Computed values

InGaZnO4 in the amorphous phase, O atom (bonded to 2 Ga; to 1 In and 2 Ga without the defect; 2.68 Å from the defect) at an O vacancy holding one H (charge -1; as H on metal; the missing O was bonded to 2 In, 1 Ga and 1 Zn; nearest metals Zn at 1.6 Å, Ga at 2.2 Å, In at 2.4 Å, Ga at 3.1 Å and In at 3.3 Å) by r²SCAN (remark: not checked against measurements; a learned potential made the glass; metals trap two of the electrons, and in HSE06 such forms are almost never as stable as charge +1; without the cell's charged background, about 0.2 eV higher per unit of positive charge; with the core hole its sign may differ) => initial-state O 1s core-level binding energy shift relative to the O average in the defect-free film -1.01 eV, initial-state contribution to the O 1s binding energy shift, referenced to the same atom with no defect present -0.46 eV